Simulation summary

Within r2SCAN, intermetallic NiPdIn4 in #140 is found to have a volume of 20 Å³ per atom.
quadruple perovskite V4Cu3AgO12 was studied in r2SCAN, where its log moment slope with log volume equals 2.07 and its hydrostatic bulk modulus equals 241 GPa.